Task: estimate the DFT-PBE result for orthorhombic In2PSb (space group Pmm2, orthorhombic).
Answer: ΔE_f -0.13 eV/atom

Task: estimate the PET-OMat-S (machine-learned potential) result for rhombohedral gold gallium telluride AuGaTe2 (space group R3m, rhombohedral).
Answer: ΔE_f -0.19 eV/atom

Q: What does DFT-r2SCAN give for orthorhombic BaNbO6PbSr (space group Pmmm, orthorhombic)?
A: The ΔE_f is -2.61 eV/atom.

Q: What does MACE-MPA-0 (machine-learned potential) give for Ti4S7Te (space group R3m)?
A: The ΔE_f is -1.19 eV/atom.

Task: estimate the PET-OMAD-S (machine-learned potential) result for TiGe (space group P63/mmc) (started as wurtzite).
Answer: ΔE_f -0.12 eV/atom

Task: estimate the DFT-PBEsol result for rhombohedral Cd4S3Se (space group R-3m, rhombohedral).
Answer: ΔE_f -0.53 eV/atom

Task: estimate the PET-OMat-S (machine-learned potential) result for orthorhombic yttrium nickel germanide YNiGe3 (space group Cmmm, orthorhombic).
Answer: ΔE_f -0.58 eV/atom

Task: estimate the DFT-PBEsol result for tetragonal intermetallic Ni2Ag3Al3 (space group P4mm, tetragonal).
Answer: ΔE_f -0.11 eV/atom

Task: estimate the DFT-PBEsol result for orthorhombic indium scandium aluminum nitride InSc2Al3N6 (space group Amm2, orthorhombic).
Answer: ΔE_f -1.20 eV/atom

Q: What does DFT (LDA) give for trigonal ReS2Se2Sn (space group P3m1, trigonal) (remark: doubtful: it includes the strain energy of another functional's geometry)?
A: The ΔE_f is -0.21 eV/atom.

Task: estimate the PET-MAD-S 1.6 (machine-learned potential) result for orthorhombic Be2SeTe4Zn3 (space group Imm2, orthorhombic).
Answer: ΔE_f -0.58 eV/atom

Task: estimate the DFT-r2SCAN result for rhombohedral SSeSn2 (space group R-3m, rhombohedral).
Answer: ΔE_f -0.40 eV/atom

Q: What does DFT-PBE give for cubic AlSe4Ta4Te4 (space group F-43m, cubic)?
A: The ΔE_f is -0.60 eV/atom.

Task: estimate the PET-OMat-S (machine-learned potential) result for trigonal hafnium tantalum aluminum carbide Hf3Ta3Al6C10 (space group P-3m1, trigonal).
Answer: ΔE_f -0.48 eV/atom

Task: estimate the DFT-PBEsol result for orthorhombic gallium aluminum arsenide GaAlAs2 (space group Ima2, orthorhombic) (remark: doubtful: it includes the strain energy of another functional's geometry).
Answer: ΔE_f -0.36 eV/atom

Task: estimate the rev-vdW-DF2 result for trigonal SSe7Ta2W2 (space group P3m1, trigonal) (remark: doubtful: it includes the strain energy of another functional's geometry).
Answer: ΔE_f -0.70 eV/atom

Q: What does rev-vdW-DF2 give for GaCCl (space group P-3m1)?
A: The ΔE_f is -0.19 eV/atom.

Q: What does DFT-PBE give for monoclinic Ge2HfSi6W3 (space group Cm, monoclinic) (remark: doubtful: it includes the strain energy of another functional's geometry)?
A: The ΔE_f is -0.23 eV/atom.

Q: What does DFT-PBE give for orthorhombic intermetallic TiCrMn (space group Amm2, orthorhombic)?
A: The ΔE_f is -0.18 eV/atom.

Task: estimate the SevenNet-l3i5 (machine-learned potential) result for monoclinic tantalum niobium oxide TaNbO5 (space group P2/m, monoclinic).
Answer: ΔE_f -2.68 eV/atom

Task: estimate the revTPSS result for hexagonal As2SeZn4 (space group P-6m2, hexagonal) (remark: doubtful: it includes the strain energy of another functional's geometry).
Answer: ΔE_f -0.09 eV/atom

Task: estimate the MACE-MPA-0 (machine-learned potential) result for orthorhombic S4SeZn5 (space group Immm, orthorhombic).
Answer: ΔE_f -0.48 eV/atom

Q: What does PET-OMat-S (machine-learned potential) give for monoclinic intermetallic MnFe7 (space group P2/m, monoclinic)?
A: The ΔE_f is 0.02 eV/atom.

Q: What does PBE+U give for monoclinic cobalt nickel niobium oxide Co2NiNb2O8 (space group C2/c, monoclinic)?
A: The ΔE_f is -2.24 eV/atom.

Task: estimate the TPSS result for tetragonal bismuth nickelate (BiNiO3) (space group P4mm, tetragonal) (remark: doubtful: it includes the strain energy of another functional's geometry).
Answer: ΔE_f -0.97 eV/atom

Task: estimate the DFT (LDA) result for orthorhombic CN3Zr4 (space group Pmmm, orthorhombic) (remark: doubtful: it includes the strain energy of another functional's geometry).
Answer: ΔE_f -1.96 eV/atom

Task: estimate the rev-vdW-DF2 result for monoclinic tungsten molybdenum oxide WMoO6 (space group P21/m, monoclinic) (P21/m site ordering, fraction of unlike pairs = 0%).
Answer: ΔE_f -2.15 eV/atom

Q: What does DFT-PBE give for rhombohedral Br3Cs2I3S (space group R3m, rhombohedral) (remark: doubtful: it includes the strain energy of another functional's geometry)?
A: The ΔE_f is -0.83 eV/atom.

Q: What does SevenNet-0 (machine-learned potential) give for orthorhombic Ag2MgSiTe4 (space group Ama2, orthorhombic) (remark: doubtful: it relaxed to a cell whose proportions differ from the given one's by over 8%)?
A: The ΔE_f is -0.22 eV/atom.

Q: What does DFT-PBE give for tetragonal hafnium zirconium selenide Hf3ZrSe8 (space group P-4m2, tetragonal)?
A: The ΔE_f is -1.03 eV/atom.

Q: What does DFT-PBE give for hexagonal magnesium cobalt carbide MgCoC (space group P6222, hexagonal)?
A: The ΔE_f is 0.28 eV/atom.

Task: estimate the DFT-r2SCAN result for monoclinic titanium niobium nitride Ti4NbN5 (space group C2/m, monoclinic) (remark: doubtful: it includes the strain energy of another functional's geometry).
Answer: ΔE_f -1.77 eV/atom